Calculations on the zinc molybdenum tungsten sulfide Zn2MoWS8 in P2 with rVV10 yield a B_0 of 38 GPa. With DFT-HSE06, we obtain for the strontium magnesium silver silicide SrMgAg2Si2 in P-3m1 a B_0 of 64 GPa.